DFT results

Y<sub>2</sub>C<sub>2</sub>Te in C2/m, monoclinic; r2SCAN; shear modulus 41 GPa; Young's modulus 105 GPa
BaNi5Ga3 in Pmma; r2SCAN; shear modulus 41 GPa; Young's modulus 103 GPa
Ni8Cr2O11 in P-1; r2SCAN+U; shear modulus 103 GPa; Young's modulus 263 GPa
K<sub>3</sub>SbO<sub>4</sub> in P-1, triclinic; r2SCAN+rVV10; shear modulus 22 GPa; Young's modulus 57 GPa
CuReO<sub>4</sub> in P3<sub>1</sub>21, trigonal; r2SCAN; shear modulus 5 GPa; Young's modulus 12 GPa
Ti4SiB6 in P-6m2; r2SCAN; shear modulus 209 GPa; Young's modulus 477 GPa
SnTaS<sub>4</sub> in P3m1, trigonal; r2SCAN; shear modulus 21 GPa; Young's modulus 51 GPa
WPt in P4/mmm, tetragonal; PBEsol; shear modulus 165 GPa; Young's modulus 423 GPa
BaMgAl<sub>4</sub>CSe<sub>6</sub> in F-43m, cubic; r2SCAN; shear modulus 40 GPa; Young's modulus 101 GPa
HgZnSn2P4 in I-4; r2SCAN+rVV10; shear modulus 37 GPa; Young's modulus 96 GPa
Ta3SbO9 in Pnma; r2SCAN; shear modulus 91 GPa; Young's modulus 217 GPa
Ag<sub>6</sub>GaGe in P-6m2, hexagonal; r2SCAN; shear modulus 21 GPa; Young's modulus 59 GPa
half-Heusler ZrNiSb; r2SCAN; shear modulus 61 GPa; Young's modulus 158 GPa
rutile (TiO<sub>2</sub>); r2SCAN+rVV10; shear modulus 118 GPa; Young's modulus 305 GPa [measured: shear modulus 112.04 GPa (rutile, single crystal, 298 K, Hill average from single-crystal constants, ultrasonic pulse), Young's modulus 283 GPa (rutile, ceramic)]
HfTa<sub>3</sub>Co<sub>2</sub> in Fmm2, orthorhombic; r2SCAN; shear modulus 62 GPa; Young's modulus 168 GPa
PbReO<sub>4</sub> in Cmcm, orthorhombic; r2SCAN; shear modulus 65 GPa; Young's modulus 164 GPa
Ta<sub>3</sub>Pt<sub>2</sub> in I4/mmm, tetragonal; r2SCAN; shear modulus 80 GPa; Young's modulus 216 GPa
Ti<sub>6</sub>NbV<sub>7</sub>S<sub>26</sub> in P-3, trigonal; r2SCAN; shear modulus 30 GPa; Young's modulus 73 GPa
NaNbS6 in Cmcm; r2SCAN; shear modulus 11 GPa; Young's modulus 29 GPa
NaInI<sub>3</sub> in R-3, rhombohedral; r2SCAN+rVV10; shear modulus 7 GPa; Young's modulus 17 GPa
Mg<sub>2</sub>SnGeN<sub>4</sub> in I-4, tetragonal; r2SCAN; shear modulus 76 GPa; Young's modulus 194 GPa
KBa<sub>7</sub>Ni<sub>9</sub>Ru<sub>3</sub>Zn<sub>4</sub>GeAs<sub>15</sub> in Pmm2, orthorhombic; r2SCAN; shear modulus 27 GPa; Young's modulus 71 GPa
LiMg<sub>2</sub>AlF<sub>8</sub> in P-42<sub>1</sub>m, tetragonal; r2SCAN; shear modulus 49 GPa; Young's modulus 123 GPa
Ba2Nb5O9 in P4/mmm; r2SCAN; shear modulus 116 GPa; Young's modulus 290 GPa